Computed values

Compound, Symmetry, Case, Theory, Ionization potential [eV]
Zn2SeS (100), "Pmn2_1, No. 31", 7.8 Å film, PBE+U, 6.14
Au2K2GeSe4 (001), "Fddd, No. 70", 11.8 Å film, HSE06@PBE, 5.55